PBEsol predicts that rubidium-site barium in RbK₄CuO₂Se (space group P4/mmm) (1/4 substitution) has a computed energy of the lowest unoccupied state relative to the highest occupied state of 0.000 eV.
CAM-B3LYP gives sulfur-site iodine (site 1 of 4) in 8H-zinc sulfide (1/32 substitution) a computed energy of the lowest unoccupied state relative to the highest occupied state of 0.000 eV.
r2SCAN+rVV10 gives a neutral oxygen-site vacancy (next to 2 Mn and 2 Nb) in Nb₆Mn₃O₁₁ (space group P3̄m1) (supercell size: 40 atoms) (remark: not the ground state) a computed energy of the lowest unoccupied state relative to the highest occupied state of 0.196 eV.
r2SCAN predicts that In₁₂Ga₃Si₂N₁₃ (space group P1) (close dopant pair) has a computed energy of the lowest unoccupied state relative to the highest occupied state of 0.000 eV.
r2SCAN predicts that Ge substituting for Ga in BaMnGa3 (space group P4/mmm) (1 in 18) has a computed energy of the lowest unoccupied state relative to the highest occupied state of 0.000 eV.
HSE06+D3(BJ) predicts that selenium-site iodine (site 2 of 3) in α-arsenic triselenide (1/24 substitution) has a computed energy of the lowest unoccupied state relative to the highest occupied state of 0.932 eV, a net spin magnetic moment per cell of 1 Bohr magnetons and a maximum local spin moment of 0.354 Bohr magnetons.
vdW-DF3-opt2 predicts that substitutional bismuth in BC8 silicon (1/64 substitution) has a computed energy of the lowest unoccupied state relative to the highest occupied state of 0.000 eV.
HSE06 gives sulfur-site bismuth (next to 6 Mg) in Mg₆CdZnS₈ (space group P4/mmm) (1/16 substitution) a computed energy of the lowest unoccupied state relative to the highest occupied state of 0.000 eV.